Calculated properties

Compound, Symmetry, System, Theory, Remark, Result
cobalt nitride (Co₈N), "Fm3̄m, cubic", "(111) face, 16.4 Å slab", DFT (PBEsol), -, mean nearest-neighbor separation 1.977 Å; extent of the slab's atomic coordinates along the surface normal 14.30 Å; min. internuclear distance 1.812 Å
tantalum silver sulfide (TaAgS₂), "P6₃/mmc, hexagonal", -, hybrid DFT (HSE06), doubtful: it includes the strain energy of another functional's geometry, E_form -0.91 eV/atom
Ce-Hg compound CeHg₃, "P6₃/mmc, hexagonal", -, SCAN+rVV10, -, electronic DOS in a window of about ±0.2 eV centered on the Fermi energy 1.073 states/eV per atom; spin polarization near the Fermi level 35.80 %; maximum local spin moment 0.952 μB
Sr₆SiGeO₂, "Pmn2₁, orthorhombic", -, AM05, doubtful: it includes the strain energy of another functional's geometry, E_form -1.53 eV/atom
Mo2SeS3, Pm, "sheet, 1 layer", HSE06+D3, doubtful, conduction band minimum below the vacuum level 4.15 eV
Ca-Sc-In compound CaSc₂In₃, "P4/mmm, tetragonal", -, DFT (PBEsol), without LO-TO splitting, ω_max(Γ) 194 cm⁻¹
Ti₂InN MAX phase, -, "(101̄0) face, 13.2 Å slab", DFT (r2SCAN), -, surface energy σ 2.28 J/m²
calcium tin oxide (Ca₆Sn₂O), "Fm3̄m, cubic", -, DFT (PBEsol), -, lowest zone-center optical phonon frequency (negative if imaginary) 35.29 cm⁻¹
Ba₂La₂NiTe₂O₁₂, "R3̄, rhombohedral", "neutral interstitial Ni, 38-atom supercell", DFT (r2SCAN), "doubtful: the moment doesn't fit the electron count, so bands are partly filled on this k-mesh", net magnetic moment of the simulation cell (spin only) 4.132 μB; maximum local spin moment 1.468 μB
strontium iridium nitride (Sr₂IrN₂), "I4/mmm, tetragonal", "(001) face, 18.6 Å slab", DFT (PBEsol), -, surface energy σ 0.75 J/m²
Ta3AsP2, P-6m2, "Bi substituting for P, 1 in 8", hybrid DFT (HSE06), -, ΔE_sub 4.44 eV
Hf₄ZrSe₅Te₅, "P3m1, trigonal", "neutral Se-site vacancy (site 3 of 5), 45-atom supercell", rev-vdW-DF2, -, electronic DOS in a window of about ±0.4 eV centered on the Fermi energy 0.346 states/eV per atom